Simulation summary

- α-cristobalite SiO2(101) with 4.9 single Si-OH groups per nm², reaction O-AlMe(OiPr)* + O3 → O-AlMe(OCMe2-OOOH)* (oxidant's insertion; following O-H* + AlMe2(OiPr) → O-AlMe(OiPr)* + CH4; the grafted Al is bonded to one O and one OH of the surface), 1.63 nm² cell: r2SCAN+rVV10 (remark: not checked against measurements; a lower path may exist; a spin crossing wasn't calculated; one determinant describes ozone poorly; the saddle covers only part of the step) barrier height referenced to the adsorbed state 0.49 eV, transition-state energy relative to the separated reactants 0.06 eV
- Si(110), with one H on each top Si atom, etch step (*Si)(*SiH)2SiH + H2(g) → (*SiH)2SiH2 + *SiH (H2 breaking the Si-Si back bond), 1.25 nm² cell: rev-vdW-DF2//r2SCAN+rVV10 (remark: r2SCAN+rVV10 missed its lab check on barriers) E_act (adsorbed reactants → TS) 2.65 eV, transition-state energy relative to the separated reactants 2.61 eV, backward barrier 2.18 eV